{"compound": "WNbCa₂N₅", "space_group": "No. 36", "system": "at 600 kelvin", "method": "DFT-r2SCAN", "lattice thermal conductivity κL in the a direction [W/(m K)]": 4.5, "κL along b [W/(m K)]": 1.4, "c-axis phonon thermal conductivity kph [W/(m K)]": 1.7}
{"compound": "CuPt2S4", "space_group": "P2/m", "system": "at 600 K", "method": "DFT-r2SCAN", "lattice thermal conductivity κL in the a direction [W/(m K)]": 5.0, "κL along b [W/(m K)]": 4.9, "c-axis phonon thermal conductivity kph [W/(m K)]": 3.6}
{"compound": "YAgTeSe", "space_group": "Cmm2", "system": "at 300 K", "method": "r2SCAN+rVV10", "lattice contribution to the thermal conductivity [W/(m K)]": 0.95, "isotope-pure lattice thermal conductivity (LTC) [W/(m K)]": 0.96, "κL at 100 nm grain size [W/(m K)]": 0.76, "thermal diffusivity of the lattice [mm²/s]": 0.63, "volumetric specific heat at constant volume [MJ/(m³ K)]": 1.52, "heat-capacity-weighted anharmonic linewidth-to-frequency ratio in percent": 6.5}
{"compound": "NiVB₂O₆", "space_group": "No. 2", "system": "at 300 kelvin", "method": "r2SCAN+U", "lattice thermal conductivity κL in the a direction [W/(m K)]": 15, "κL along b [W/(m K)]": 15, "c-axis phonon thermal conductivity kph [W/(m K)]": 13}
{"compound": "yttrium oxyfluoride", "space_group": "No. 62", "system": "at 600 kelvin", "method": "DFT-r2SCAN", "lattice thermal conductivity κL in the a direction [W/(m K)]": 2.6, "κL along b [W/(m K)]": 4.9, "c-axis phonon thermal conductivity kph [W/(m K)]": 4.9}
{"compound": "MgPbF₆", "space_group": "No. 148", "system": "at 600 kelvin", "method": "DFT-r2SCAN", "lattice thermal conductivity κL in the a direction [W/(m K)]": 2.2, "κL along b [W/(m K)]": 2.2, "c-axis phonon thermal conductivity kph [W/(m K)]": 3.0}
{"compound": "NiMgAgF₆", "space_group": "No. 15", "system": "at 300 kelvin", "method": "r2SCAN+U", "lattice contribution to the thermal conductivity [W/(m K)]": 4.1, "isotope-pure lattice thermal conductivity (LTC) [W/(m K)]": 4.1, "κL at 100 nm grain size [W/(m K)]": 3.3, "thermal diffusivity of the lattice [mm²/s]": 1.4, "volumetric specific heat at constant volume [MJ/(m³ K)]": 2.86, "heat-capacity-weighted anharmonic linewidth-to-frequency ratio in percent": 2.2}
{"compound": "SnNiTeO₆", "space_group": "No. 163", "system": "at 600 kelvin", "method": "r2SCAN+U", "lattice thermal conductivity κL in the a direction [W/(m K)]": 11, "κL along b [W/(m K)]": 11, "c-axis phonon thermal conductivity kph [W/(m K)]": 11}
{"compound": "AlCoCuSe₄", "space_group": "No. 91", "system": "at 600 kelvin", "method": "DFT-r2SCAN", "remark": "metallic, and in good metals electrons carry most of the heat; the lattice part leaves out scattering by electrons, so may be too high", "lattice contribution to the thermal conductivity [W/(m K)]": 3.7, "isotope-pure lattice thermal conductivity (LTC) [W/(m K)]": 3.8, "κL at 100 nm grain size [W/(m K)]": 2.4, "thermal diffusivity of the lattice [mm²/s]": 1.7, "volumetric specific heat at constant volume [MJ/(m³ K)]": 2.14, "heat-capacity-weighted anharmonic linewidth-to-frequency ratio in percent": 2.6}
{"compound": "ZnBeTe2", "space_group": "Pmc21", "system": "at 600 K", "method": "r2SCAN+rVV10", "lattice contribution to the thermal conductivity [W/(m K)]": 7.4, "isotope-pure lattice thermal conductivity (LTC) [W/(m K)]": 7.6, "κL at 100 nm grain size [W/(m K)]": 4.1, "thermal diffusivity of the lattice [mm²/s]": 4.6, "volumetric specific heat at constant volume [MJ/(m³ K)]": 1.60, "heat-capacity-weighted anharmonic linewidth-to-frequency ratio in percent": 1.7}
{"compound": "MnMgP₄O₁₂", "space_group": "No. 15", "system": "at 300 kelvin", "method": "r2SCAN+U", "lattice thermal conductivity κL in the a direction [W/(m K)]": 1.6, "κL along b [W/(m K)]": 2.0, "c-axis phonon thermal conductivity kph [W/(m K)]": 1.6}
{"compound": "VSbP₂O₈", "space_group": "No. 11", "system": "at 600 kelvin", "method": "r2SCAN+U", "lattice contribution to the thermal conductivity [W/(m K)]": 1.9, "isotope-pure lattice thermal conductivity (LTC) [W/(m K)]": 1.9, "κL at 100 nm grain size [W/(m K)]": 1.6, "thermal diffusivity of the lattice [mm²/s]": 0.67, "volumetric specific heat at constant volume [MJ/(m³ K)]": 2.77, "heat-capacity-weighted anharmonic linewidth-to-frequency ratio in percent": 4.6}
{"compound": "TlGaTe2", "space_group": "I4/mcm", "system": "at 300 K", "method": "r2SCAN+rVV10", "lattice contribution to the thermal conductivity [W/(m K)]": 0.69, "isotope-pure lattice thermal conductivity (LTC) [W/(m K)]": 0.71, "κL at 100 nm grain size [W/(m K)]": 0.59, "thermal diffusivity of the lattice [mm²/s]": 0.53, "volumetric specific heat at constant volume [MJ/(m³ K)]": 1.32, "heat-capacity-weighted anharmonic linewidth-to-frequency ratio in percent": 6.9, "experiment": "thermal conductivity = 0.5 W/(m K) (TlSe type)"}
{"compound": "beta-ZnPrPO", "space_group": "No. 166", "system": "at 600 kelvin", "method": "DFT-r2SCAN", "lattice thermal conductivity κL in the a direction [W/(m K)]": 5.3, "κL along b [W/(m K)]": 5.3, "c-axis phonon thermal conductivity kph [W/(m K)]": 3.0}
{"compound": "Ag₂CaO₄", "space_group": "No. 88", "system": "at 300 kelvin", "method": "DFT-r2SCAN", "lattice thermal conductivity κL in the a direction [W/(m K)]": 11, "κL along b [W/(m K)]": 11, "c-axis phonon thermal conductivity kph [W/(m K)]": 12}
{"compound": "holmium oxysulfate", "space_group": "No. 15", "system": "at 300 kelvin", "method": "DFT-r2SCAN", "lattice contribution to the thermal conductivity [W/(m K)]": 4.1, "isotope-pure lattice thermal conductivity (LTC) [W/(m K)]": 4.1, "κL at 100 nm grain size [W/(m K)]": 3.3, "thermal diffusivity of the lattice [mm²/s]": 1.6, "volumetric specific heat at constant volume [MJ/(m³ K)]": 2.52, "heat-capacity-weighted anharmonic linewidth-to-frequency ratio in percent": 1.7}
{"compound": "YbF3", "space_group": "Pnma", "system": "at 300 K", "method": "DFT-r2SCAN", "lattice thermal conductivity κL in the a direction [W/(m K)]": 5.1, "κL along b [W/(m K)]": 4.6, "c-axis phonon thermal conductivity kph [W/(m K)]": 3.0}
{"compound": "CrSrAsO₆", "space_group": "No. 149", "system": "at 600 kelvin", "method": "r2SCAN+U", "lattice contribution to the thermal conductivity [W/(m K)]": 2.6, "isotope-pure lattice thermal conductivity (LTC) [W/(m K)]": 2.6, "κL at 100 nm grain size [W/(m K)]": 2.3, "thermal diffusivity of the lattice [mm²/s]": 0.87, "volumetric specific heat at constant volume [MJ/(m³ K)]": 3.01, "heat-capacity-weighted anharmonic linewidth-to-frequency ratio in percent": 6.5}
{"compound": "Ba2Si", "space_group": "Pnma", "system": "at 300 K", "method": "DFT-r2SCAN", "lattice thermal conductivity κL in the a direction [W/(m K)]": 1.0, "κL along b [W/(m K)]": 1.1, "c-axis phonon thermal conductivity kph [W/(m K)]": 1.1}
{"compound": "La₂OSe₂", "space_group": "No. 14", "system": "at 300 kelvin", "method": "DFT-r2SCAN", "lattice contribution to the thermal conductivity [W/(m K)]": 2.3, "isotope-pure lattice thermal conductivity (LTC) [W/(m K)]": 2.3, "κL at 100 nm grain size [W/(m K)]": 1.7, "thermal diffusivity of the lattice [mm²/s]": 1.5, "volumetric specific heat at constant volume [MJ/(m³ K)]": 1.57, "heat-capacity-weighted anharmonic linewidth-to-frequency ratio in percent": 2.0}
{"compound": "BeNa₂GeO₄", "space_group": "No. 14", "system": "at 600 kelvin", "method": "DFT-r2SCAN", "lattice contribution to the thermal conductivity [W/(m K)]": 2.1, "isotope-pure lattice thermal conductivity (LTC) [W/(m K)]": 2.1, "κL at 100 nm grain size [W/(m K)]": 1.9, "thermal diffusivity of the lattice [mm²/s]": 0.65, "volumetric specific heat at constant volume [MJ/(m³ K)]": 3.29, "heat-capacity-weighted anharmonic linewidth-to-frequency ratio in percent": 5.8}
{"compound": "Al₃CoO₆", "space_group": "No. 146", "system": "at 600 kelvin", "method": "r2SCAN+U", "lattice thermal conductivity κL in the a direction [W/(m K)]": 14, "κL along b [W/(m K)]": 14, "c-axis phonon thermal conductivity kph [W/(m K)]": 15}
{"compound": "double perovskite MnNiTb₂O₆", "system": "at 300 kelvin", "method": "r2SCAN+U", "lattice contribution to the thermal conductivity [W/(m K)]": 7.3, "isotope-pure lattice thermal conductivity (LTC) [W/(m K)]": 7.3, "κL at 100 nm grain size [W/(m K)]": 4.4, "thermal diffusivity of the lattice [mm²/s]": 2.5, "volumetric specific heat at constant volume [MJ/(m³ K)]": 2.95, "heat-capacity-weighted anharmonic linewidth-to-frequency ratio in percent": 1.7}
{"compound": "PdZnTeO₆", "space_group": "No. 163", "system": "at 300 kelvin", "method": "DFT-r2SCAN", "lattice contribution to the thermal conductivity [W/(m K)]": 9.3, "isotope-pure lattice thermal conductivity (LTC) [W/(m K)]": 9.4, "κL at 100 nm grain size [W/(m K)]": 6.0, "thermal diffusivity of the lattice [mm²/s]": 3.4, "volumetric specific heat at constant volume [MJ/(m³ K)]": 2.71, "heat-capacity-weighted anharmonic linewidth-to-frequency ratio in percent": 1.3}
{"compound": "La3CdAlS7", "space_group": "P63", "system": "at 600 K", "method": "DFT-r2SCAN", "lattice contribution to the thermal conductivity [W/(m K)]": 0.95, "isotope-pure lattice thermal conductivity (LTC) [W/(m K)]": 0.95, "κL at 100 nm grain size [W/(m K)]": 0.80, "thermal diffusivity of the lattice [mm²/s]": 0.55, "volumetric specific heat at constant volume [MJ/(m³ K)]": 1.72, "heat-capacity-weighted anharmonic linewidth-to-frequency ratio in percent": 6.0}
{"compound": "TaLi₅O₅", "space_group": "No. 12", "system": "at 300 kelvin", "method": "DFT-r2SCAN", "lattice contribution to the thermal conductivity [W/(m K)]": 5.1, "isotope-pure lattice thermal conductivity (LTC) [W/(m K)]": 5.1, "κL at 100 nm grain size [W/(m K)]": 3.8, "thermal diffusivity of the lattice [mm²/s]": 1.6, "volumetric specific heat at constant volume [MJ/(m³ K)]": 3.17, "heat-capacity-weighted anharmonic linewidth-to-frequency ratio in percent": 4.6}
{"compound": "AuGeSiP₃", "space_group": "No. 8", "system": "at 600 kelvin", "method": "DFT-r2SCAN", "remark": "metallic, and in good metals electrons carry most of the heat; the lattice part leaves out scattering by electrons, so may be too high", "lattice contribution to the thermal conductivity [W/(m K)]": 3.3, "isotope-pure lattice thermal conductivity (LTC) [W/(m K)]": 3.3, "κL at 100 nm grain size [W/(m K)]": 2.0, "thermal diffusivity of the lattice [mm²/s]": 1.6, "volumetric specific heat at constant volume [MJ/(m³ K)]": 2.01, "heat-capacity-weighted anharmonic linewidth-to-frequency ratio in percent": 3.1}
{"compound": "AlCaGeF", "space_group": "No. 129", "system": "at 300 kelvin", "method": "DFT-r2SCAN", "lattice contribution to the thermal conductivity [W/(m K)]": 5.5, "isotope-pure lattice thermal conductivity (LTC) [W/(m K)]": 5.6, "κL at 100 nm grain size [W/(m K)]": 4.3, "thermal diffusivity of the lattice [mm²/s]": 2.6, "volumetric specific heat at constant volume [MJ/(m³ K)]": 2.10, "heat-capacity-weighted anharmonic linewidth-to-frequency ratio in percent": 1.8}
{"compound": "RhOF", "space_group": "No. 59", "system": "at 600 kelvin", "method": "r2SCAN+rVV10", "lattice thermal conductivity κL in the a direction [W/(m K)]": 53, "κL along b [W/(m K)]": 20, "c-axis phonon thermal conductivity kph [W/(m K)]": 2.7}
{"compound": "Ni₄Hf₃Sb₂As₂", "space_group": "No. 121", "system": "at 600 kelvin", "method": "DFT-r2SCAN", "lattice thermal conductivity κL in the a direction [W/(m K)]": 3.3, "κL along b [W/(m K)]": 3.3, "c-axis phonon thermal conductivity kph [W/(m K)]": 3.0}
{"compound": "Sn₃Ge", "space_group": "No. 115", "system": "at 600 kelvin", "method": "DFT-r2SCAN", "remark": "metallic, and in good metals electrons carry most of the heat; by PBEsol + spin-orbit coupling, their part is 32 W/(m K) at 300 K; the lattice part leaves out scattering by electrons, so may be too high", "lattice contribution to the thermal conductivity [W/(m K)]": 8.1, "isotope-pure lattice thermal conductivity (LTC) [W/(m K)]": 8.3, "κL at 100 nm grain size [W/(m K)]": 3.9, "thermal diffusivity of the lattice [mm²/s]": 6.3, "volumetric specific heat at constant volume [MJ/(m³ K)]": 1.28, "heat-capacity-weighted anharmonic linewidth-to-frequency ratio in percent": 1.6}
{"compound": "SrHgGeSe4", "space_group": "Ama2", "system": "at 300 K", "method": "r2SCAN+rVV10", "lattice thermal conductivity κL in the a direction [W/(m K)]": 0.51, "κL along b [W/(m K)]": 0.52, "c-axis phonon thermal conductivity kph [W/(m K)]": 0.62}